Compound & Space group & Case & Theory & Calculated minimum direct band gap [eV] \\
\hline
Al$_4$PSb$_3$ & #25 & +2% biaxial strain in the (001) plane & DFT (r2SCAN) & 0.944 \\